{"compound": "K6SnF12 (potassium tin fluoride)", "space_group": "R-3, No. 148", "method": "r²SCAN", "avg. Bader charge (K) [e]": 0.90, "avg. Bader charge (Sn) [e]": 2.82, "avg. Bader charge (F) [e]": -0.69}
{"compound": "Cs6UO6 (cesium uranium oxide)", "space_group": "R-3, No. 148", "method": "r²SCAN+rVV10", "effective hole mass parallel to the ab plane [m_0]": 2.8, "hole effective mass along [001] [m_0]": 2.2}
{"compound": "cobalt distannide", "space_group": "C2/m, No. 12", "method": "r²SCAN", "interband contribution to ε2 at 0.5 eV": 48, "interband contribution to ε2 at 0.75 eV": 48, "interband contribution to ε2 at 1 eV": 40, "interband contribution to ε2 at 1.25 eV": 32, "interband contribution to ε2 at 1.5 eV": 25, "interband contribution to ε2 at 2 eV": 20}
{"compound": "Tl2ZnSiSe4", "space_group": "I-42m", "method": "r²SCAN+rVV10 shifted to the HSE06 gap", "real part of the refractive index at 589 nm with the electric field perpendicular to c": 3.36, "refractive index for 589 nm light polarised parallel to the c-axis": 3.48}
{"compound": "MgNbZn6", "space_group": "P4/mmm", "method": "r²SCAN", "wavelength of the dip in reflectivity [nm]": 520, "minimum reflectance of the dip [%]": 55}
{"compound": "Cd4TeSe2S", "space_group": "I-42m", "method": "r²SCAN+rVV10", "band-gap shift per unit pressure [meV/GPa]": 45.5, "calculated derivative of the band gap with respect to ln V [eV]": -2.41, "calculated volume deformation potential of the minimum direct band gap [eV]": -2.41, "B [GPa]": 53.0}
{"compound": "Ti3Ir2Ge3", "space_group": "P-62m", "method": "r²SCAN", "N(EF) including spin-orbit coupling [per eV per atom]": 0.44}
{"compound": "intermetallic Sr3Au4Al4", "space_group": "I-43m, No. 217", "method": "r²SCAN", "formation energy [eV per atom]": -0.7}